r2SCAN on r2SCAN+rVV10 geometries gives a free-standing Hf0.5Zr0.5O2 slab (parent phase: polar orthorhombic Pca21, orientation: (001), cation layers: 6) (polar axis: c, cation order: alternating Hf/Zr planes, H2O uptake per face: 3 per 26 Å² cell, face labels: by as-cut polarization) (remark: not checked against measurements; the film left that phase as it relaxed, and what it became depends on the search; some molecules are loosely bound and turn easily; sensitive to the arrangement of H) an E_vac(P+ face) − E_vac(P− face) of 0.30 eV.
r2SCAN+rVV10 predicts that a free-standing HfO2 slab (parent phase: polar orthorhombic Pca21, orientation: (111), cation layers: 5) (polar c axis, coverage of 2 H2O per 45 Å² on each face) (remark: not checked against measurements; sensitive to the arrangement of H) has an E_vac(P+ face) − E_vac(P− face) of -1.64 eV and a change in ionization potential relative to the bare film (from the bulk VBM, averaged over both surfaces) of -0.16 eV.
HSE06 on r2SCAN+rVV10 geometries predicts that a free-standing (101) film of 8 cation layers cut from polar orthorhombic (Pca21) ZrO2 (polar axis c, with 1 × (O replaced by NH) on each face per 37 Å² cell) (remark: not checked against measurements; it may have no barrier to the lower form; sensitive to the arrangement of H; only metastable) has an E_vac(P+ face) − E_vac(P− face) of -2.43 eV and a change in ionization potential relative to the bare film (from the bulk VBM, averaged over both surfaces) of -0.22 eV.